First-principles data

Calculations on Ba8PtAu3 in C222 with r2SCAN yield a density of states at the Fermi level of 0.73 per eV per atom.

Calculations on Mg2MoRh3 in P4/mmm with r2SCAN yield a density of states at the Fermi level of 0.66 per eV per atom.

With r2SCAN, we obtain for Cu9(PO4)8 in P-1 a density of states at the Fermi level of 0.14 per eV per atom.

Calculations on CaCoGa2 in R-3m with r2SCAN yield a density of states at the Fermi level of 0.36 per eV per atom.